Simulation summary

## rhombohedral BaTiO3 (R3m), +3% biaxial strain in the (0001) plane
WC results
electron band mass: 2.20 mₑ
experimental value: unstrained BaTiO3 (P4mm): electron mass 6.5 m_e